{"compound": "magnesium aluminate spinel", "space_group": "Fd3̄m", "system": "aluminum monovacancy", "method": "r2SCAN with HSE06 band edges", "no. of unpaired electrons for defect charge -2": 1, "no. of unpaired electrons for defect charge -3": 0.00}
{"compound": "θ-aluminum oxide", "system": "beryllium on the aluminum site, lattice site 4i, frac. coords [0.09, 0, 0.3]", "method": "r2SCAN with HSE06 band edges", "remark": "further charges may be stable", "no. of unpaired electrons for defect charge 0": 1, "no. of unpaired electrons for defect charge -1": 0.00}
{"compound": "monoclinic lutetium niobate", "space_group": "P2/c", "system": "lutetium monovacancy", "method": "r2SCAN with HSE06 band edges", "remark": "further charges may be stable", "no. of unpaired electrons for defect charge +2": 1, "no. of unpaired electrons for defect charge +1": 2, "no. of unpaired electrons for defect charge 0": 1, "no. of unpaired electrons for defect charge -3": 0.00}
{"compound": "Sr2GaAlSe5", "space_group": "Cmc21", "system": "Mg on Al's site", "method": "r2SCAN+rVV10 with HSE06 band edges", "remark": "further charges may be stable", "no. of unpaired electrons for defect charge 0": 1, "no. of unpaired electrons for defect charge -1": 0.00}
{"compound": "pseudowollastonite-type barium germanate", "system": "nitrogen on the oxygen site, Wyckoff site 8f, x = 0.11, y = 0.31, z = 0.75", "method": "r2SCAN with HSE06 band edges", "remark": "further charges may be stable", "no. of unpaired electrons for defect charge +2": 1, "no. of unpaired electrons for defect charge 0": 1, "no. of unpaired electrons for defect charge -1": 0.00}
{"compound": "NaPO3", "space_group": "P-1", "system": "C on O's site, site 2i at 0.13 0.91 0.24", "method": "r2SCAN with HSE06 band edges", "no. of unpaired electrons for defect charge +2": 0.00, "no. of unpaired electrons for defect charge 0": 2, "no. of unpaired electrons for defect charge -1": 1, "no. of unpaired electrons for defect charge -2": 0.00}
{"compound": "trigonal Al₂Mg₂Se₅", "space_group": "P3̄m1", "system": "magnesium-on-aluminum antisite", "method": "r2SCAN+rVV10 with HSE06 band edges", "remark": "further charges may be stable", "no. of unpaired electrons for defect charge 0": 1, "no. of unpaired electrons for defect charge -1": 0.00}
{"compound": "3C-SiC", "space_group": "F-43m", "system": "Rh on Si's site", "method": "r2SCAN with HSE06 band edges", "remark": "further charges may be stable", "no. of unpaired electrons for defect charge +1": 0.00, "no. of unpaired electrons for defect charge 0": 1}
{"compound": "tetragonal O₇S₃Si₂Y₄", "space_group": "I4₁/amd", "system": "yttrium monovacancy, Wyck. 16h, x/a = 0, y/b = 0.01, z/c = 0.34", "method": "r2SCAN with HSE06 band edges", "remark": "further charges may be stable", "no. of unpaired electrons for defect charge +1": 0.00, "no. of unpaired electrons for defect charge -2": 1, "no. of unpaired electrons for defect charge -3": 0.00}
{"compound": "cubic Be₃Se₄Zn", "space_group": "P4̄3m", "system": "zinc monovacancy", "method": "r2SCAN with HSE06 band edges", "remark": "further charges may be stable", "no. of unpaired electrons for defect charge +2": 0.00, "no. of unpaired electrons for defect charge 0": 0.00, "no. of unpaired electrons for defect charge -1": 1, "no. of unpaired electrons for defect charge -2": 0.00}
{"compound": "Ba2OSe", "space_group": "Pmn21", "system": "Ba vacancy, site 2a at 0 0.07 0", "method": "r2SCAN+rVV10 with HSE06 band edges", "no. of unpaired electrons for defect charge +2": 0.00, "no. of unpaired electrons for defect charge 0": 0.00, "no. of unpaired electrons for defect charge -1": 1, "no. of unpaired electrons for defect charge -2": 0.00}
{"compound": "tetragonal Ba₄In₂Se₅Te₂", "space_group": "P4/mbm", "system": "magnesium on the indium site", "method": "r2SCAN+rVV10 with HSE06 band edges", "remark": "further charges may be stable", "no. of unpaired electrons for defect charge 0": 1, "no. of unpaired electrons for defect charge -1": 0.00}
{"compound": "orthorhombic CdLi₂S₄Si", "space_group": "Pmn2₁", "system": "lithium monovacancy", "method": "r2SCAN with HSE06 band edges", "remark": "further charges may be stable", "no. of unpaired electrons for defect charge +1": 0.00, "no. of unpaired electrons for defect charge 0": 1, "no. of unpaired electrons for defect charge -1": 0.00}
{"compound": "tetragonal K₂O₁₂P₄Sr", "space_group": "I4̄", "system": "potassium-on-strontium antisite", "method": "r2SCAN with HSE06 band edges", "remark": "further charges may be stable", "no. of unpaired electrons for defect charge 0": 1, "no. of unpaired electrons for defect charge -1": 0.00}
{"compound": "CaGeO3 wollastonite", "space_group": "P-1", "system": "La on Ca's site, site 2i at 0.26 0.43 0.71", "method": "r2SCAN with HSE06 band edges", "no. of unpaired electrons for defect charge +1": 0.00, "no. of unpaired electrons for defect charge 0": 1, "no. of unpaired electrons for defect charge -1": 0.00}
{"compound": "Al4SiO8", "space_group": "C2/m", "system": "Al vacancy, site 4i at 0.46 0 0.28", "method": "r2SCAN with HSE06 band edges", "no. of unpaired electrons for defect charge -2": 1, "no. of unpaired electrons for defect charge -3": 0.00}
{"compound": "LuY3O6", "space_group": "C2", "system": "Ni on Lu's site, site 2a at 0 0 0", "method": "r2SCAN with HSE06 band edges", "remark": "further charges may be stable", "no. of unpaired electrons for defect charge +3": 0.00, "no. of unpaired electrons for defect charge +1": 0.00, "no. of unpaired electrons for defect charge -1": 2, "no. of unpaired electrons for defect charge -2": 1, "no. of unpaired electrons for defect charge -3": 0.00}
{"compound": "monoclinic FePS", "space_group": "P2₁/c", "system": "sulfur monovacancy", "method": "r2SCAN with HSE06 band edges", "no. of unpaired electrons for defect charge +1": 1, "no. of unpaired electrons for defect charge -1": 1}
{"compound": "Be2Ge2AsP3", "space_group": "C2", "system": "Sb on Ge's site", "method": "r2SCAN with HSE06 band edges", "no. of unpaired electrons for defect charge +1": 0.00, "no. of unpaired electrons for defect charge 0": 1}
{"compound": "triclinic Li₂O₄Rb₂Si", "space_group": "P1̄", "system": "native oxygen interstitial", "method": "r2SCAN with HSE06 band edges", "no. of unpaired electrons for defect charge +1": 1, "no. of unpaired electrons for defect charge 0": 0.00, "no. of unpaired electrons for defect charge -1": 1, "no. of unpaired electrons for defect charge -2": 0.00}
{"compound": "tetragonal barium ditelluride", "space_group": "I4/mcm", "system": "selenium on the tellurium site", "method": "r2SCAN+rVV10 with HSE06 band edges", "no. of unpaired electrons for defect charge 0": 0.00, "no. of unpaired electrons for defect charge -1": 1}
{"compound": "monoclinic CaO₈Te₃", "space_group": "C2/c", "system": "tellurium monovacancy, Wyckoff site 8f, x = 0.22, y = 0.09, z = 0.86", "method": "r2SCAN with HSE06 band edges", "remark": "further charges may be stable", "no. of unpaired electrons for defect charge +4": 0.00, "no. of unpaired electrons for defect charge 0": 0.00, "no. of unpaired electrons for defect charge -2": 0.00, "no. of unpaired electrons for defect charge -3": 1, "no. of unpaired electrons for defect charge -4": 0.00}
{"compound": "orthorhombic Ca₃N₃V", "space_group": "Cmcm", "system": "silicon on the nitrogen site, Wyckoff site 8g, x = 0.19, y = 0.62, z = 0.25", "method": "r2SCAN with HSE06 band edges", "no. of unpaired electrons for defect charge +1": 2, "no. of unpaired electrons for defect charge 0": 1, "no. of unpaired electrons for defect charge -1": 0.00}
{"compound": "tetragonal bismuth chloride oxide", "system": "oxygen-on-chlorine antisite", "method": "r2SCAN+rVV10 with HSE06 band edges", "no. of unpaired electrons for defect charge +3": 0.00, "no. of unpaired electrons for defect charge +2": 1, "no. of unpaired electrons for defect charge +1": 0.00, "no. of unpaired electrons for defect charge 0": 1, "no. of unpaired electrons for defect charge -1": 0.00}
{"compound": "orthorhombic LaP₆Si₂", "space_group": "Cmc2₁", "system": "phosphorus monovacancy, site 4a: 0 0.08 0.72", "method": "r2SCAN with HSE06 band edges", "no. of unpaired electrons for defect charge +1": 0.00, "no. of unpaired electrons for defect charge -1": 0.00, "no. of unpaired electrons for defect charge -2": 1, "no. of unpaired electrons for defect charge -3": 0.00}
{"compound": "monoclinic In₃Sc₂Se₆Y", "space_group": "C2/m", "system": "selenium monovacancy, lattice site 4i, frac. coords [0.28, 0, 0.8]", "method": "r2SCAN+rVV10 with HSE06 band edges", "remark": "further charges may be stable", "no. of unpaired electrons for defect charge +1": 1, "no. of unpaired electrons for defect charge 0": 0.00}
{"compound": "orthorhombic BiMg₂O₆P", "space_group": "Pnma", "system": "aluminum on the magnesium site, Wyck. 4c, x/a = 0.4, y/b = 0.25, z/c = 0.19", "method": "r2SCAN with HSE06 band edges", "remark": "further charges may be stable", "no. of unpaired electrons for defect charge +1": 0.00, "no. of unpaired electrons for defect charge 0": 1}
{"compound": "tetragonal Ag₂BGaO₄", "space_group": "I4̄", "system": "beryllium on the boron site", "method": "r2SCAN with HSE06 band edges", "remark": "further charges may be stable", "no. of unpaired electrons for defect charge 0": 1, "no. of unpaired electrons for defect charge -1": 0.00}
{"compound": "high-temperature monoclinic bismuth phosphate", "system": "nitrogen on the oxygen site, 2e (0.76, 0.25, 0.32)", "method": "r2SCAN with HSE06 band edges", "no. of unpaired electrons for defect charge +1": 2, "no. of unpaired electrons for defect charge 0": 1, "no. of unpaired electrons for defect charge -1": 0.00}
{"compound": "rhombohedral B₉MgN", "space_group": "R3̄m", "system": "boron monovacancy, Wyck. 18h, x/a = 0.11, y/b = 0.89, z/c = 0.54", "method": "r2SCAN with HSE06 band edges", "no. of unpaired electrons for defect charge -1": 0.00, "no. of unpaired electrons for defect charge -2": 1}
{"compound": "monoclinic rubidium tungstate", "space_group": "C2/m", "system": "fluorine on the oxygen site, lattice site 4i, frac. coords [0.41, 0, 0.65]", "method": "r2SCAN with HSE06 band edges", "no. of unpaired electrons for defect charge +1": 0.00, "no. of unpaired electrons for defect charge 0": 1, "no. of unpaired electrons for defect charge -1": 0.00}
{"compound": "β-AgVO3", "space_group": "Cm", "system": "Ag vacancy, site 2a at 0.3 0 0.91", "method": "r2SCAN with HSE06 band edges", "remark": "further charges may be stable", "no. of unpaired electrons for defect charge 0": 1, "no. of unpaired electrons for defect charge -1": 0.00}